Simulation summary

Calculations on the reaction SiH4(g) → SiH3* + H* (dissociative adsorption) at the two atoms of one dimer (bare Si and bare Si) on bare Si(001)-2×1 surface (surface cell area 2.36 nm²) with rev-vdW-DF2//r2SCAN+rVV10 (remark: r2SCAN+rVV10 missed its lab check on barriers) yield an activation energy from the adsorbed state of 0.30 eV, a relative energy of the transition state (zero = separated reactants) of -0.06 eV and a reverse reaction barrier of 1.93 eV.

Calculations on the etch step (*O)2SiF(OH) + HF(g) + NH3(g) → (*O)2SiF2 + H2O(g) + NH3(g) (HF replacing OH, with NH3 as the proton's relay) on (0001) face of alpha-quartz SiO₂ bearing 9.7 geminal silanols per square nanometer (1.44 nm² supercell) with rev-vdW-DF2//r2SCAN+rVV10 (remark: r2SCAN+rVV10 missed its lab check on barriers; a higher saddle may lie on the way; a lower adsorbed state, with the proton already passed, may exist; a proton is already shared or passed in the adsorbed state; the saddle covers only a later part of the step; the saddle may be that of another motion) yield an activation energy from the adsorbed state of 0.73 eV and a largest forward energy span between any two states of the reaction profile, including desorption of 1.41 eV.